Calculated properties

HSE06 gives AgK2AsO4 in I-4 a calculated least direct gap of 3.49 eV and a calculated band gap with spin-orbit coupling of 3.25 eV.
HSE06 gives EuKRb2Cl6 in R-3m a calculated least direct gap of 2.72 eV.
r2SCAN+rVV10 predicts that InIBr in C2 has a calculated least direct gap of 2.67 eV and a calculated band gap with spin-orbit coupling of 2.21 eV.
r2SCAN+rVV10 predicts that Ba2ZnBi2 in Cmc21 has a calculated least direct gap of 0.14 eV and a calculated band gap with spin-orbit coupling of 0.00 eV.